PBEsol+D3(BJ) run on InGa5Te4S2 in Cm, sheet, 1 layer (remark: doubtful) finished: ionization energy = 5.3 eV
r²SCAN run on orthorhombic ordered CdS₀.₂₅Te₀.₇₅ in Pmn2₁, As at the Te position (As_Te) (site 2 of 2), As doping level: 16.7% finished: unit cell dimension a = 8.738 Å, b-axis length = 7.826 Å, c = 7.380 Å, average bond length at the dopant site (4 nearest neighbors) = 2.613 Å, relative variation of the volume per atom = -3.039 %
HSE run on monoclinic Mg₂Ir₂Si in C2/m, Au at the Ir position (Au_Ir), 1 in every 12 substituted finished: energy of substitution = 1.7 eV
SevenNet-0 (machine-learned potential) run on HfPd3Al2 in P-3m1 finished: minimum optical phonon frequency ω_min at the Γ point (imaginary modes negative) = 43.50 cm⁻¹
r²SCAN run on rhombohedral CaMgAu₄In₂ in R3̄m, (112̄0) surface plane, t_film = 9.5 Å finished: WF = 4.1 eV
GGA-PBEsol run on orthorhombic Al₂ZrO₅ in Cmcm finished: directionally averaged hole effective mass (harmonic mean) = 1.132 m0
HSE12s run on Hf2TaMoSi2 in Pmc21, Nb substituting for Ta, 1 in 4 finished: density of states N(E) averaged over approximately E_F ± 0.4 eV = 0.219 states/eV per atom
r²SCAN run on tetragonal W₅RuIr₄ in P4/mmm, (110) surface plane, t_film = 7.8 Å finished: average nearest-neighbour interatomic distance = 2.646 Å, separation of the film's two opposite outermost atomic planes = 5.875 Å, shortest nearest-neighbor distance = 2.589 Å
PET-OMat-S (machine-learned potential) run on tetragonal Yb₂Pd₂In in P4/mbm, neutral Yb monovacancy (V_Yb), supercell size: 40 atoms, reference: pure elements (remark: doubtful: it relaxed to a cell whose proportions differ from the given one's by over 8%) finished: energy of formation = 3.2 eV
HSEsol run on monoclinic Pd₅AuIn₆ in P2/m, (001) surface plane, t_film = 7.0 Å (remark: doubtful: it includes the strain energy of another functional's geometry) finished: surface energy per unit area = 1.0 J m-2
LDA run on rhombohedral VB₃ in R3̄m, (112̄0) surface plane, t_film = 7.3 Å finished: WF = 5.0 eV
HSE run on trigonal RbLiSnCl₆ in P312, (112̄0) surface plane, t_film = 9.7 Å finished: average nearest-neighbour interatomic distance = 2.451 Å, separation of the film's two opposite outermost atomic planes = 9.918 Å, shortest nearest-neighbor distance = 2.163 Å